| Formula | Space group | Theory | Remark | Formation energy from the elements [eV atom⁻¹] |
|---|---|---|---|---|
| In4AlP5 | Imm2 | DFT-PBE | - | -0.3 |
| TaVN$_{2}$ | P$\bar{6}$ | DFT-PBE | doubtful: it includes the strain energy of another functional's geometry | -1.1 |